Within HSE06, a neutral Bi vacancy defect ($\mathrm{Vac_{Bi}}$) (6-fold site) in rhodium bismuth sulfide (Rh$_{3}$Bi$_{2}$S$_{2}$) [R$\bar{3}$m] (28-atom cell, from the pure elements) (remark: doubtful: it includes the strain energy of another functional's geometry) is found to have a defect formation enthalpy ΔH$_{f}$ of 1.92 eV.